DFT results

compound & space group & system & method & maximum PM-phase persistent d-shell moment [μ_B] & maximum equal-time d-shell moment [μ_B] & m*/m$_{band}$ \\
\hline
tetragonal PrMo$_2$Si$_2$C & P4/mmm, no. 123 & (001) biaxial strain, ε = -1.5% & PBEsol+DMFT & 0.125 & 1.717 & 1.090 \\